{"compound": "Ga3Al3P4As2", "space_group": "Cm", "system": "neutral vacancy on the Al sublattice (next to 4 P), calculated in a cell of 36 atoms", "method": "HSE", "remark": "doubtful: the moment doesn't fit the electron count, so bands are partly filled on this k-mesh", "calculated maximum gap around the Fermi energy [eV]": 1.467, "calculated ε(lowest unoccupied) − ε(highest occupied) [eV]": 0.000, "total magnetic moment per cell [μB]": 1.5, "largest single-site spin moment (m_max) [μB]": 0.308}
{"compound": "Cs2AsBr5", "space_group": "I4mm", "system": "K dopant on a Cs site, 1-in-8 replacement", "method": "r²SCAN", "substitution energy E_sub [eV]": 0.4}